| formula | case | functional | net Bader charge on the adsorbate [e] | work function change on adsorption [eV] | highest harmonic wavenumber of the adsorbate [cm-1] |
|---|---|---|---|---|---|
| NO* on dmbd-precovered Ru(0001) (1.3 dmbd/nm²) | 1.59 nm² cell, dmbd: 2,3-dimethylbutadiene | rev-vdW-DF2 | -0.76 | 0.18 | 1333 |
| CH₂OH adsorbed on Rh(211) already carrying 2.8 CH₂CHCH₂ adsorbates per square nanometre | lateral cell area: 1.07 nm² | rev-vdW-DF2 | -0.12 | -0.05 | 3265 |
| Ir(C₂H₄)₂(C5H7O2) on NH-precovered Ir(211) (7.7 NH per nm²) | 1.82 nm² cell, acac: acetylacetonate | rev-vdW-DF2 | -0.03 | 0.05 | 3104 |